DFT results

| Crystal | Symmetry | Case | Method | Remark | Result |
|---|---|---|---|---|---|
| TiVO₃ | No. 148 | neutral oxygen vacancy, O-rich | r²SCAN+U | - | total magnetic moment change ΔM 0.0 Bohr magnetons |
| ZrS₂.₂₅Se₀.₇₅ | No. 11 | configurationally random alloy | r²SCAN+rVV10 | - | average Zr–Se bond length 2.76 Å; average Zr–S bond length 2.68 Å; mean separation between nearest-neighbor selenium atoms 2.34 Å; average Se–S bond length 2.21 Å; mean separation between nearest-neighbor sulfur atoms 2.07 Å |
| Ba2TiO4 | P21/c | N on O's site, site 4e at 0.28 0.01 0.57 | HSE06 | further charges may be stable | (3+/2+) CTL above the VBM 1.47 eV; (3+/2+) CTL below the CBM 4.30 eV; (2+/+) CTL above the VBM 1.68 eV; (2+/+) CTL below the CBM 4.08 eV; (+/0) CTL above the VBM 2.47 eV; (+/0) CTL below the CBM 3.29 eV |
| actinium chloride (AcCl₃) | No. 176 | actinium vacancy | r²SCAN+rVV10 with HSE06 band edges | further charges may be stable | ZPL energy for electron capture by the -2 charge state 3.81 eV; dFC (electron capture, initial charge state -2) 1.71 eV; mean energy of the phonons coupled to electron capture by a center of charge -2 26 meV; lower limit on the Huang–Rhys factor for electron capture by a center of charge -2 66.8; classical electron capture barrier for charge state -2 0.65 eV; PL band maximum ħω_max for radiative capture of a CBM electron in charge state -2 2.10 eV |
| ScSbSe₃ | No. 11 | tellurium atom occupying an antimony lattice site | r²SCAN+rVV10 with HSE06 band edges | - | (+/0) CTL above the VBM 0.23 eV; (+/0) CTL below the CBM 0.90 eV; (0/−) CTL above the VBM 0.29 eV; (0/−) CTL below the CBM 0.84 eV |
| 3C-silicon carbide | - | cobalt interstitial defect, in the growth that favours it most | r²SCAN with HSE06 band edges | - | defect formation energy E^f for a mid-gap Fermi level 4.72 eV |
| h-ZrRuAs(10-10) slab | - | outermost layer Ru, subsurface As | r²SCAN | - | E_vac − EF 4.01 eV |
| La₂Rh₃Au₄ | No. 69 | isolated Mn solute atom | r²SCAN | it replaces Rh; with a chemical potential of -0.08 eV for the replaced atom | solution energy relative to the elemental solute -0.46 eV |
| Hf₃O₃N₂ | No. 63 | erbium atom occupying a hafnium lattice site, site 4c at 0 0.19 0.25 | r²SCAN with HSE06 band edges | further charges may be stable; 4f levels left out | (0/−) CTL above the VBM 0.50 eV; (0/−) CTL below the CBM 4.08 eV |
| BaSr₂O₃ | No. 164 | oxygen vacancy, site 2d at 1/3 2/3 0.82 | r²SCAN with HSE06 band edges | further charges may be stable | (2+/+) CTL above the VBM 2.48 eV; (2+/+) CTL below the CBM 1.68 eV |
| AsP5 | Cm | As vacancy | r²SCAN+rVV10 with HSE06 band edges | - | (0/−) CTL above the VBM 0.05 eV; (0/−) CTL below the CBM 0.72 eV |
| quartz (silica) | No. 154 | lithium interstitial defect paired with a magnesium atom occupying a silicon lattice site | HSE06 | the host may rearrange around Mg_Si–Li_i(+2); the host may rearrange around Mg_Si(+1); a lower state of Mg_Si(+1) may be missing | E_bind (p-type limit, EF = Ev, energy cost of separating the pair) 0.03 eV |